- MgCu$_{2}$SiTe$_{4}$ (I$\bar{4}$2m): PBEsol, on the structure from r²SCAN+rVV10, of the electrons alone, at long wavelengths n (PBEsol) 3.331, PBEsol-calculated refractive-index anisotropy Δn 0.203
- NbCu$_{3}$Se$_{2}$S$_{2}$ (Cmm2): PBEsol, on the structure from r²SCAN+rVV10, of the electrons alone, at long wavelengths n (PBEsol) 2.711, PBEsol-calculated refractive-index anisotropy Δn 0.042